First-principles data

r2SCAN+SOC gives tetragonal ScNi$_{2}$Ag (P4/mmm) a mean density of states in a window of roughly ±0.4 eV centred on E$_{F}$ of 0.397 states/eV per atom.